When a C atom (bonded to 2 H, O and C) of intact adsorbed EtOH on bare anatase-phase TiO2 (101) substrate (adsorbed at an areal density of 0.86/nm²) is calculated with r2SCAN on r2SCAN+rVV10 geometries, the Q_Bader of C (ground state) is 0.48 e, the Bader charge on C in the core-hole state, including the charge of the hole is -0.59 e and the extra electrons in the adsorbate's Bader volumes with the core hole relative to the ground state (overestimate of charge transfer) is 0.11. We ran r2SCAN on r2SCAN+rVV10 geometries on a C atom (in C9H21O3Ti; bonded to 3 H and C; one of 6 alike) of the adsorbed product of the step O-H* + Ti(OiPr)4 → O-Ti(OiPr)3* + iPrOH on chlorinated α-Al2O3(0001), with 5.1 terminal Cl and 5.1 bridging OH per nm² (coverage 0.73 per nm²) (remark: the product may have lower forms) and found that its Q_Bader of C (ground state) is 0.01 e, its Bader charge on C in the core-hole state, including the charge of the hole is -1.12 e, its extra electrons in the adsorbate's Bader volumes with the core hole relative to the ground state (overestimate of charge transfer) is 0.15 and its full span of initial-state C 1s XPS shifts within the set of like atoms (highest − lowest) is 0.47 eV. When a C atom (in C6H17N3Zr; bonded to 2 H and N) of the adsorbed product of the step O-Zr(NMe2)3* + H → O-Zr(NMe2)2(NMeCH2)* + H2 (earlier: Zr(NMe2)4 binds at O-H and loses NMe2 as HNMe2) on α-cristobalite SiO2 (101) with silanol number αOH = 4.9 nm⁻² (single silanols) (adsorbed at an areal density of 0.61/nm²) is calculated with r2SCAN on r2SCAN+rVV10 geometries (remark: the product may have lower forms), the Q_Bader of C (ground state) is 0.42 e, the Bader charge on C in the core-hole state, including the charge of the hole is -0.62 e, the spin magnetic moment localised on the carbon site in the ground state (GS) is 0.33 μ_B, the spin moment on the carbon atom in the core-hole final state is 0.25 μ_B and the extra electrons in the adsorbate's Bader volumes with the core hole relative to the ground state (overestimate of charge transfer) is 0.11. When a C atom (bonded to 2 F and C, and to O of the surface) of intact adsorbed hexafluorobutadiene on hydroxylated monoclinic ZrO2(-111) surface (4.5 bridging OH/nm²) (adsorbed at an areal density of 0.75/nm²) is calculated with r2SCAN on r2SCAN+rVV10 geometries, the Q_Bader of C (ground state) is 1.67 e, the Bader charge on C in the core-hole state, including the charge of the hole is 0.63 e and the extra electrons in the adsorbate's Bader volumes with the core hole relative to the ground state (overestimate of charge transfer) is 0.81. We ran r2SCAN on r2SCAN+rVV10 geometries on a C atom (bonded to 3 H and C; one of 2 alike) of intact adsorbed iPrOH on adsorbate-free Cu (100) facet (adsorbed at an areal density of 0.99/nm²) and found that its Q_Bader of C (ground state) is 0.04 e. When a C atom (bonded to 3 H and Pt; C-Pt 1.99 Å) of intact adsorbed Pt(MeCp)Me3 on pristine β-Si3N4(0001) (adsorbed at an areal density of 0.67/nm²) is calculated with r2SCAN on r2SCAN+rVV10 geometries (remark: the surface is metastable, as it has a lower form; partly dissociated, with a bond stretched by over 18%; at best metastable, as a reacted form is lower), the Q_Bader of C (ground state) is -0.29 e, the Bader charge on C in the core-hole state, including the charge of the hole is -1.14 e and the extra electrons in the adsorbate's Bader volumes with the core hole relative to the ground state (overestimate of charge transfer) is 0.21. When a C atom (bonded to 3 H and C; one of 2 alike) of intact adsorbed iPrOH on hydroxylated (-111) facet of m-HfO2 bearing 2.3 terminal and 2.3 bridging OH groups plus 2.3 adsorbed H2O per nm² (adsorbed at an areal density of 0.76/nm²) is calculated with r2SCAN on r2SCAN+rVV10 geometries, the Q_Bader of C (ground state) is 0.01 e, the Bader charge on C in the core-hole state, including the charge of the hole is -1.10 e and the extra electrons in the adsorbate's Bader volumes with the core hole relative to the ground state (overestimate of charge transfer) is 0.09. We ran r2SCAN on a substitutional boron impurity at the silicon site next to antisite carbon on the silicon sublattice in 4H-SiC (4H polytype, charge +1, on the Si site with 4 C at 1.88 to 1.89 Å, atom: C with 4 C at 1.50 to 1.86 Å, part of the defect) and found that its QTAIM atomic charge of C in the ground state is 0.05 e.